DFT results

r2SCAN meta-GGA predicts that a neutral Se vacancy in Pb5SSe2Te2 (Immm) (30-atom cell) has a theoretical width of the largest electronic gap close to EF of 0.278 eV and a theoretical highest occupied to lowest unoccupied eigenvalue gap of 0.278 eV.